DFT results

Calculations on monolayer PtSe2 on a polar monolayer of CuInP2Se6 (√3×√3 on 1×1 cells, rotated by 30°, the polar layer strained to fit) with r2SCAN+rVV10 (remark: not checked against measurements) yield an equi-biaxial in-plane strain ε∥ in CuInP₂Se₆ of -0.46 %, a magnitude of the electrostatic potential step across a lone CuInP2Se6 layer on this lattice of 0.375 V and an equi-biaxial in-plane strain ε∥ in PtSe₂ of 0.00 %.